DFT results

* bare Rh(111) slab, F atom (bonded to Ti) of intact adsorbed TiF4, surface coverage 1.01 nm⁻²: r2SCAN+rVV10 d(F–Ti) 1.76 Å, z coordinate relative to the highest non-hydrogen atom of the slab without adsorbate 3.5 Å